First-principles data

[RPBE at r²SCAN's lattice] zincblende gallium arsenide, N_As-v_Ga complex, -3 charge state, C_3v configuration: mean distance from N to 3 Ga neighbours (for the defect's N, 64-site cell, one k-point) = 1.937 Å